We ran hybrid DFT (HSE06) on a P vacancy with added H near the interface of Al2O3 on In-terminated InP(001) (2.0 Å into the InP from interface 1, the upper cation-terminated (001) face of InP against Al2O3) (remark: one site in one model; its depth differs with its charge; this method missed its lab check) and found that its isotropic In-115 hyperfine coupling constant of the atom with the largest spin density, charge state -1 is 3524.8 MHz.